DFT results

Crystal, Case, Functional, Remark, Largest O-Hf-O angle [degrees]
gaseous Hf(NHMe)(OMe)3⁻, "doublet, anion of: trimethoxo(methylamido)hafnium", ωB97X-D3(BJ), the ion is at best metastable, 163